monoclinic SnTlKTe2 (space group C2/m) | r2SCAN+rVV10 | potassium 3p occupation number per atom: 6.0 | K 3p-band center vs. VBM (occupied states): -14.74 eV | thallium 6s occupation number per atom: 1.9 | Tl 6s-band center vs. VBM (occupied states): -5.50 eV | thallium 6p occupation number per atom: 1.2 | tin 5s occupation number per atom: 1.8
K2CeTa5O15 (space group P4/mbm) | r2SCAN+U | linear pressure coefficient of Eg: -14.1 meV/GPa | calculated bandgap volume deformation potential αV: 2.55 eV | calculated direct band gap deformation potential ∂Eg,dir/∂ln V: 2.12 eV | bulk modulus −V(∂P/∂V): 181 GPa
monoclinic PSe (space group P2_1/c) | r2SCAN+rVV10 | elastic tensor component C44: 6.0 GPa | elastic tensor component C55: 4.9 GPa | elastic tensor component C66: 5.0 GPa | elastic tensor component C15: 1.4 GPa | elastic tensor component C25: -0.1 GPa | elastic tensor component C35: -0.4 GPa
monoclinic C10H12S3 (space group C2/m) | r2SCAN+rVV10 | carbon 2p occupation number per atom: 3.1 | hydrogen 1s occupation number per atom: 0.7 | H 1s-band center vs. VBM (occupied states): -5.33 eV | sulfur 3p occupation number per atom: 4.1 | S 3p-band center vs. VBM (occupied states): -3.15 eV
tetragonal Pt3RuCa2Ge4 (space group P-4m2) | DFT-r2SCAN (remark: metallic, and in good metals electrons carry most of the heat) | bulk/shear modulus ratio: 2.83 | speed of longitudinal sound waves: 4.44 km s⁻¹ | vt: 2.17 km s⁻¹ | average acoustic velocity: 2.44 km s⁻¹ | Debye temperature: 275 K | amorphous limit of the lattice thermal conductivity: 0.70 W/m·K
monoclinic NaHP2O6 (space group C2/c) | r2SCAN shifted to the HSE06 gap | threshold energy for direct absorption of 1 per micrometer: 7.92 eV | calculated energy difference ΔE (absorption onset minus band gap): 0.56 eV | threshold energy for direct absorption of 10 per micrometer: 9.27 eV | direct absorption coefficient at 589 nm: 0.00 per μm | ideal solar conversion efficiency of a 0.5 micron thick PV cell without phonon-assisted absorption: 0.0 %
Ba4Ta2O9 (space group P63/m) | DFT-r2SCAN | bulk modulus B: 83 GPa
orthorhombic HgGdRbS3 (space group Cmcm) | DFT-HSE06 | calculated smallest valence-to-conduction band separation at the same k-point: 2.93 eV | calculated Eg (with SOC): 2.89 eV
tetragonal Al2Ag4La (space group I4/mmm) | DFT-r2SCAN (remark: metallic, and in good metals electrons carry most of the heat) | electronic thermal conductivity κe at room temperature estimated using the Wiedemann-Franz law: 32 W/m·K | bulk/shear modulus ratio: 2.80 | speed of longitudinal sound waves: 4.24 km s⁻¹ | vt: 2.08 km s⁻¹ | average acoustic velocity: 2.34 km s⁻¹ | Debye temperature: 260 K | amorphous limit of the lattice thermal conductivity: 0.65 W/m·K
orthorhombic Ir2RhMg3YGd2 (space group Amm2) | DFT-r2SCAN | nearest-neighbour Mg–Rh distance: 2.69 Å | nearest-neighbour Mg–Ir distance: 2.80 Å | nearest-neighbour Gd–Ir distance: 2.98 Å | nearest-neighbour Y–Ir distance: 2.99 Å
C15H12O7 (space group P-1) | r2SCAN+rVV10 shifted to the HSE06 gap | n∞: 1.73 | electronic contribution to the dielectric constant: 3.01 | index of refraction at 589 nm: 1.78 | Δn(λ → ∞): 0.331 | refractive-index anisotropy at 589 nm: 0.384 | Abbe number Vd: 19
Fr2KGdCl6 (space group Fm-3m) | r2SCAN+rVV10 | E_form: -2.50 eV/atom
MoNCl3 (space group P-1) | r2SCAN+rVV10 shifted to the HSE06 gap | 589 nm refractive index along an indicatrix axis inclined at 35° to b: 2.35 | refractive index at 589 nm at 43° to the c axis: 2.47 | n(589 nm) at 11° from the a axis: 2.62
orthorhombic In2NiBa (space group Cmcm) | DFT-r2SCAN | DOS at EF: 0.53 per eV per atom
tetragonal RhCeAsN (space group P4/nmm) | DFT-r2SCAN | arsenic 4s occupation number per atom: 1.6 | EF-referenced center of mass of the occupied As 4s partial DOS: -12.07 eV | arsenic 4p occupation number per atom: 3.4 | EF-referenced center of mass of the occupied As 4p partial DOS: -4.35 eV | nitrogen 2p occupation number per atom: 3.7 | EF-referenced center of mass of the occupied N 2p partial DOS: -2.89 eV
monoclinic CaSeO4·2H2O (space group C2/c) | DFT-HSE06 | calculated smallest valence-to-conduction band separation at the same k-point: 6.42 eV | calculated Eg (with SOC): 6.42 eV
tetragonal InFrO2 (space group I-42d) | r2SCAN shifted to the HSE06 gap | index of refraction at 589 nm for light polarized perpendicular to the c-axis: 1.96 | real part of the refractive index for E ∥ c at 589 nm: 1.93
monoclinic Bi3Se3S (space group P2_1/m) | r2SCAN+rVV10 | Bi 6s projected DOS at the Fermi level (states/eV per Bi atom): 0.012 | Bi 6p projected DOS at the Fermi level (states/eV per Bi atom): 0.59 | Se 4p projected DOS at the Fermi level (states/eV per Se atom): 0.13 | S 3p projected DOS at the Fermi level (states/eV per S atom): 0.12
triclinic SnRb2Te2Se (space group P-1) | r2SCAN+rVV10 | average Bader charge of Rb: 0.80 e | average Bader charge of Sn: 1.00 e | average Bader charge of Te: -0.86 e | average Bader charge of Se: -0.88 e
tetragonal BePdThSi2 (space group I-4m2) | DFT-r2SCAN | atomic volume: 16.8 Å³ per atom
orthorhombic Sn5In7Ba (space group Imm2) | DFT-r2SCAN | DOS at EF: 0.45 per eV per atom
tetragonal Rh4Ni (space group I4/m) | DFT-r2SCAN | shortest Rh–Rh distance: 2.63 Å | nearest-neighbour Ni–Rh distance: 2.64 Å
Mg4TaNb3N8 (space group R-3m) | DFT-r2SCAN | average Bader charge of Mg: 1.73 e | average Bader charge of Ta: 2.33 e | average Bader charge of Nb: 2.09 e | average Bader charge of N: -1.94 e
Cs4CuSb2Cl12 (space group C2/m) | r2SCAN+rVV10 | conduction-band effective mass: 1.40 mₑ